1. GeH4 on H-terminated Si0.5Ge0.5(100)-(2×1), with one H per dimer atom, adsorbed without dissociation, 0.82/nm²: r2SCAN+rVV10 (remark: one random arrangement of the alloy) shortest nonbonded distance from adsorbate Ge to surface H 3.08 Å, largest change in Ge-H bond length on adsorption 0.006 Å
2. PH3 on clean β-Ga2O3(010), adsorbed without dissociation, 0.73/nm²: rev-vdW-DF2//r2SCAN+rVV10 (remark: not checked against measurements; the surface is metastable, as it has a lower form) adsorption energy (negative if bound) -1.09 eV
3. β-Si3N4(0001) with 6.0 NH2 and 6.0 NH per nm², reaction N-MoF5* + NH3 → N-MoF4(NH2)* + HF (co-reactant's ligand exchange; following N-H* + MoF6 → N-MoF5* + HF; the grafted Mo is bonded to one N of the surface; one surface proton has also moved), 1.50 nm² cell: r2SCAN+rVV10 (remark: not checked against measurements) adsorption energy before reaction (negative if bound) -0.54 eV, reaction energy (from the separated reactants to the separated products) 0.64 eV, reaction energy (from the separated reactants to the separated products, at the best site found) 0.54 eV, reaction energy (from the separated reactants to the adsorbed products, before desorption) 0.01 eV, desorption energy of the gaseous product 0.63 eV
4. Hf2Si2O5N2 (amorphous), reaction Hf-O + HF → Hf-F + H-O of one molecule with one Hf-O bond, at one 1.89 Å bond picked as typical, with the attacked Hf bonded to 3 O and 2 N, and the leaving O to 1 Si and 1 Hf at an angle of 157° to the bond: PBE0-D3(BJ) on r2SCAN+rVV10 geometries (remark: the same calculation in r2SCAN+rVV10 missed its lab check on reaction energies; a learned potential made the glass; the search is unsure in glasses with a metal; the attacked bond doesn't fully break) reaction energy (from the free gas and the empty glass, negative if favourable) -0.12 eV
5. the aqueous half-reaction [CrO3Cl2]²⁻ + H2O + 3 H⁺ + 3 e⁻ ⇌ [CrCl2(OH)3(H2O)]²⁻: ωB97M-V/C-PCM//B3LYP-D4 with no outer waters (remark: the same calculation in ωB97M-V/SMD missed its lab check) standard reduction potential vs SHE 1.33 V
6. R-stacked bilayer MoS2 sliding from the AbA BcB to the AbA CaC configuration, out-of-plane pressure of 1 GPa, stacking labeled bottom to top, anions in uppercase: optB86b-vdW (remark: not checked against measurements; sensitive to the choice of valence shells) energy of a shear domain wall (Frenkel-Kontorova model) 1.107 eV/nm, energy of a tensile domain wall (Frenkel-Kontorova model) 1.789 eV/nm, width of a tensile domain wall (Frenkel-Kontorova model) 5.39 nm
7. CH3F on TiN(111) with surface NH groups at full coverage in the next nitrogen lattice positions, adsorbed without dissociation, 1.08/nm²: rev-vdW-DF2 (remark: not checked against measurements; an idealized termination) adsorption energy (negative if bound) -0.17 eV
8. ZrO2 (Pca21), Se_O, site 4a, local environment Zr: 3, O: 1, mean bond length at the site 2.23 Å: HSE06 (remark: this charge state isn't settled) distance from the Se atom to its nearest neighbour, O (charge +4) 1.77 Å, displacement of the Se atom from the lattice site (charge +4) 1.31 Å, distance from the Se atom to its nearest neighbour, O (charge +2) 1.84 Å, displacement of the Se atom from the lattice site (charge +2) 0.18 Å, distance from the Se atom to its nearest neighbour, Zr (charge 0) 2.44 Å, displacement of the Se atom from the lattice site (charge 0) 0.50 Å
9. Ba-doped polar orthorhombic HfO2 (Pca2₁) with Ba on 3.12% of cation sites and charge-compensating vacancies on 1.56% of O sites, (111)-oriented film, ε = +1% (biaxial), one Hf31BaO63 special quasirandom structure, monodomain, x1 along the long cell axis, x3 along P referenced to fluorite: LDA (remark: not checked against measurements) elastic constant C44 90 GPa, elastic constant C55 88 GPa, elastic constant C66 122 GPa
10. F⁻ formation from gaseous GeF(OH)2 by electron-induced ion-pair dissociation, leaving Ge(OH)2⁺: PBE0-D3(BJ)//ωB97X-D3(BJ) (remark: not checked against measurements) thermochemical threshold energy at 0 K 9.47 eV
11. otherwise H-passivated (110) surface of Si, band of the Si-H stretch of SiH bonded to Ge and two Si (one mode per cell) at the reacting site before the step SiH4(g) → SiH3* + H* (at two bonded surface atoms (bare Ge and bare Ge)), 1.3 nm² supercell: PBEsol mean length of the stretching bonds 1.513 Å
12. non-polar Pbcn phase of HfO2 with 6.25% of the cations replaced by Ce, Hf30Ce2O64 SQS supercell, one configuration, matched to the polar phase's (001) plane at -1% biaxial strain, own lowest-energy orientation: r2SCAN (remark: not checked against measurements) energy relative to the polar Pca21 film 16.3 meV per formula unit
13. tetragonal (P42/nmc) HfO2 with La on 6.25% of the cation sites and compensating vacancies on 1.56% of the O sites, stress-free, one quasi-random Hf30La2O63 cell: r2SCAN+rVV10 (remark: the tetragonal cell is distorted, and is tetragonal only on average) density 10.230 g/cm³, effective polar phonon frequency 210 cm-1
14. alpha-quartz SiO2 (P3221), B_Si, most stable geometry for each charge state: r2SCAN (remark: not checked against measurements) lowest principal value of the elastic dipole (positive if it expands the crystal) (charge -1, Fermi level at the valence band top) -4.5 eV, middle principal value of the elastic dipole (positive if it expands the crystal) (charge -1, Fermi level at the valence band top) -4.3 eV, highest principal value of the elastic dipole (positive if it expands the crystal) (charge -1, Fermi level at the valence band top) -1.3 eV
15. SiH2(NMe2)2 adsorbed on Ru(0001), with a quarter layer of O in hcp hollows (2×2), adsorbed without dissociation, 0.99/nm²: r2SCAN+rVV10 (remark: at best metastable, as a reacted form is lower in r2SCAN+rVV10; a bond of the surface opens) deformation energy of the surface 2.62 eV, deformation energy of the adsorbate 4.59 eV, interaction energy of the deformed adsorbate and surface -10.07 eV, nonlocal dispersion term of the adsorption energy -1.01 eV
16. the reaction NHN* → NH* + N* on Rh(211): harmonic transition-state theory on optB88-vdW//rev-vdW-DF2 (remark: the same calculation in rev-vdW-DF2 missed its lab check on barriers) log10 of the forward rate constant in s⁻¹ (200 °C) 8.6, log10 of the forward rate constant in s⁻¹ (300 °C) 9.4, log10 of the forward rate constant in s⁻¹ (400 °C) 10.0, log10 of the backward rate constant in s⁻¹ (300 °C, per site at unit coverages) 0.8
17. a-InGaZnO (In:Ga:Zn = 3:2:1), O atom (bonded to 2 In and 2 Zn; 3.02 Å from the defect) at an O vacancy holding two H (charge 0; as two H on metals; the missing O was bonded to 2 In, 1 Ga and 1 Zn; nearest metals Zn at 1.9 Å, Ga at 2.1 Å, In at 2.5 Å, In at 3.1 Å and In at 3.6 Å): LAK on r2SCAN geometries (remark: such values missed their lab check; a learned potential made the glass) quadrupole coupling C_Q of ¹⁷O 1.50 MHz
18. isolated neutral Sr–Nb diatomic system, lowest-lying state found, measured from the free-atom dissociation limit: scalar-relativistic Hartree-Fock (remark: not checked against measurements) interaction energy (0.3 Å apart) 9661.7 eV, interaction energy (0.35 Å apart) 6465.0 eV, interaction energy (0.4 Å apart) 4559.1 eV, interaction energy (0.45 Å apart) 3304.9 eV, interaction energy (0.5 Å apart) 2357.6 eV, interaction energy (0.6 Å apart) 1292.9 eV
19. a-InGaZnO (In:Ga:Zn = 1:1:4), O atom (neighbours Ga at 1.87 Å (which has 4 O), Zn at 1.97 Å (3 O), Zn at 2.02 Å (4 O), Zn at 2.10 Å (5 O); 2.85 Å from the defect) at an O vacancy (charge +1; the missing O was bonded to 1 In and 3 Zn; nearest metals Zn at 1.7 Å, Zn at 1.9 Å, In at 2.1 Å, Zn at 2.5 Å and Ga at 3.6 Å): LAK on r2SCAN geometries (remark: not checked against measurements; a learned potential made the glass; it may ionize in a larger cell; this form is never the stable one in HSE06) isotropic ¹⁷O hyperfine coupling -45.3 MHz, principal ¹⁷O hyperfine value (smallest in size) -37.2 MHz, principal ¹⁷O hyperfine value (middle in size) -37.3 MHz, principal ¹⁷O hyperfine value (largest in size) -61.4 MHz
20. amorphous In-Zn oxide (In:Zn = 1:3), O atom (of those within 4 Å) whose 1s level changes most at interstitial H (charge -1): LAK on r2SCAN geometries (remark: such values missed their lab check; a learned potential made the glass; some sites include a lasting rearrangement of the glass; most sites probably have a lower form) size of the quadrupole coupling C_Q of ¹⁷O (mean over 16 sites) 2.41 MHz, size of the quadrupole coupling C_Q of ¹⁷O (lowest of 16 sites) 0.50 MHz, size of the quadrupole coupling C_Q of ¹⁷O (highest of 16 sites) 4.56 MHz, scatter (1σ) of the size of the quadrupole coupling C_Q of ¹⁷O (over 16 sites) 1.15 MHz, size of the quadrupole coupling C_Q of ¹⁷O (mean over the 5 sites where it's bonded to 2 In and 2 Zn) 1.87 MHz, size of the quadrupole coupling C_Q of ¹⁷O (mean over the 8 sites where it's bonded to 1 In and 3 Zn) 2.33 MHz
21. a-InGaZnO (In:Ga:Zn = 10:1:1), O atom (bonded to 4 In; 3.11 Å from the defect) at an O vacancy (charge 0; the missing O was bonded to 3 In; nearest metals In at 1.3 Å, In at 1.9 Å, In at 2.5 Å, In at 3.6 Å and In at 3.6 Å): r2SCAN (remark: such values missed their lab check; a learned potential made the glass; includes a lasting rearrangement of the glass) quadrupole coupling C_Q of ¹⁷O 2.07 MHz, field-gradient asymmetry η 0.65
22. N-for-O substitution in amorphous In-Ga oxide with 1 In to every 2 Ga, O site originally coordinated by two Ga at 1.81 and 1.86 Å and one In at 2.06 Å: DD-PBE0 (remark: a learned potential made the glass; not checked against measurements, and a related check on crystals missed; a single hole may be bound too weakly; one site in one model) effective correlation energy U 0.60 eV
23. reaction Al(C2H5)F* → Al(C2H5)* + F* on RuAl(100): non-spin-polarized r2SCAN+rVV10//rev-vdW-DF2 (remark: the same calculation in rev-vdW-DF2 missed its lab check; these minima needn't be the lowest) forward barrier from the local minimum just before the transition state 0.751 eV, reverse barrier from the local minimum just after the transition state 0.259 eV
24. single Si atom interacting with a free-standing graphene sheet with one C vacancy: rev-vdW-DF2 on r2SCAN+rVV10 geometries (remark: barely checked against measurements) binding energy (at its deepest site, against the free atom, positive if bound) 8.48 eV